Computed values

Within r2SCAN+rVV10, the reaction imidazole → C3H3N2* + H* (by C-H scission) on bare Mo(110) (1.12 nm² cell) (remark: not checked against measurements) is found to have a reaction energy (from the separated reactants to the adsorbed products, with the surface annealed) of -3.24 eV.

Within RPBE//rev-vdW-DF2, CH₃CH* + O* → CH₂CH* + OH* on Ru(10-11) (remark: not checked against measurements) is found to have a reaction energy (each species adsorbed separately) of 0.55 eV.

The reaction O-H* + Ru(acac)2(CO)2 → O-Ru(acac)(CO)2* + Hacac (Ru(acac)2(CO)2 = bis(acetylacetonato)dicarbonylruthenium) at a full inhibitor layer of acetic acid (bound by AcOH + OH* → C2H3O2* + H2O; 3.4 per nm²) on a-SiO₂ slab with 4.1 surface OH per nm² (1.45 nm² periodic slab model) was studied in ωB97M-V//r2SCAN+rVV10 (remark: not checked against measurements; one patch of a glass that a learned potential made; other bonds change too; the slab has a lower form), where its reaction energy (from the separated reactants to the adsorbed products) equals 0.47 eV and its reaction energy (from the separated reactants to the separated products) equals 0.51 eV.